ZnAl₂B₂₈ (space group #1) by r2SCAN + spin-orbit coupling (remark: The undoped crystal's own electrons and holes change the coefficient by 10 μV/K or more up to 10¹⁹ per cm³ at 900 K, and the second set's often at heavier doping and lower temperature too. Those values hang on the gap, and on giving electrons and holes the same relaxation time. r2SCAN usually makes a gap too narrow. HSE06 gives these bands a gap of 1.27 eV) -> intrinsic S at T = 600 K (DOS scattering model) -110 μV/K, intrinsic S at T = 900 K (DOS scattering model) -96 μV/K